Computed values

* Al₅CuPd₆ (Immm, No. 71): r²SCAN CIELAB lightness L* 81, CIELAB a* 4, b* 29, C*ab 29
* Al₂ZnPd₄Y (R3̄m, No. 166): r²SCAN CIELAB lightness L* 83, CIELAB a* 3, b* 13, C*ab 13
* Al₆AuLa₂Ge₄ (R3̄m, No. 166): r²SCAN CIELAB lightness L* 74, CIELAB a* 1, b* -1, C*ab 2
* Ba₆Se₃SCl₂ (C2/m, No. 12): r²SCAN+rVV10 CIELAB lightness L* 24, CIELAB a* -5, b* -19, C*ab 20
* PtVNb₂ (P4₂/mmc, No. 131): r²SCAN CIELAB lightness L* 84, CIELAB a* 0.00, b* 1, C*ab 1
* Sr2CaLaSe4 (P2/m): r²SCAN+rVV10 CIELAB lightness L* 38, CIELAB a* -2, b* -12, C*ab 12
* Bi₃CuTi₂ (P4̄m2, No. 115): r²SCAN CIELAB lightness L* 80, CIELAB a* -3, b* -1, C*ab 3
* SnLaSb₂ (C222₁, No. 20): r²SCAN+rVV10 CIELAB lightness L* 79, CIELAB a* -1, b* 2, C*ab 2
* Ag₄ScCa₃ (P4/mmm, No. 123): r²SCAN CIELAB lightness L* 82, CIELAB a* 0.00, b* 12, C*ab 12
* Ir₂RhMn (I4/mmm, No. 139): r²SCAN CIELAB lightness L* 86, CIELAB a* 2, b* 0.00, C*ab 2
* Co4Au2Si7 (C2/m): r²SCAN CIELAB lightness L* 73, CIELAB a* 4, b* 4, C*ab 5
* Pd₅Sr₂Sb₂ (P4/mmm, No. 123): r²SCAN CIELAB lightness L* 73, CIELAB a* -3, b* -3, C*ab 4
* Ga₃Pt₄Ba₂Si (P4̄m2, No. 115): r²SCAN CIELAB lightness L* 82, CIELAB a* -3, b* 16, C*ab 16
* SnNi₂Y₄Ge₄ (C2/m, No. 12): r²SCAN CIELAB lightness L* 76, CIELAB a* 0.00, b* 6, C*ab 6
* Ga₆Mg₂La (P6/mmm, No. 191): r²SCAN CIELAB lightness L* 80, CIELAB a* 0.00, b* -3, C*ab 3
* In₅NiY (P4/mmm, No. 123): r²SCAN CIELAB lightness L* 84, CIELAB a* -2, b* 0.00, C*ab 2